Computed values

With GGA-PBEsol, we obtain for the (112̄0) surface of CoCu in No. 166 (d_slab = 8.6 Å) a surface energy per unit area of 2.32 J m⁻².
With GGA-PBEsol, we obtain for the (010) surface of MgCdHgTe3 in Imm2 (6.9 Å film) a surface energy per unit area of 0.29 J m⁻².